| Formula | Functional | Remark | Result |
|---|---|---|---|
| an interstitial O2 molecule in amorphous Ga-Zn oxide (Ga:Zn = 5:1) | HSE06 | a learned potential made the glass; not checked against measurements; it may sooner change its charge at most sites; a lower hop is often missed; one hop doesn't show how mobile it is | standard deviation over sites beside voids of the lowest single-hop barrier (charge 0, O2 moves to another place) 0.97 eV |
| an interstitial O2 molecule in amorphous In-Ga-Zn oxide (In:Ga:Zn = 1:3:2) | HSE06 | a learned potential made the glass; not checked against measurements; it may sooner change its charge at most sites; a lower hop is often missed; one hop doesn't show how mobile it is; the sites that gave a value needn't be typical | standard deviation over sites beside voids of the lowest single-hop barrier (charge 0, O2 moves to another place) 1.25 eV |
| interstitial N$_2$ molecule in a-InZnO with In:Zn = 5:1 | DD-PBE0 | a learned potential made the glass; not checked against measurements; a lower hop is often missed; one hop doesn't show how mobile it is | standard deviation over sites beside voids of the lowest single-hop barrier (charge 0, N2 moves to another place) 0.84 eV |
| an interstitial N2 molecule in amorphous InGaZnO4 | HISS | a learned potential made the glass; not checked against measurements; a lower hop is often missed; one hop doesn't show how mobile it is | standard deviation over sites beside voids of the lowest single-hop barrier (charge 0, N2 moves to another place) 1.06 eV |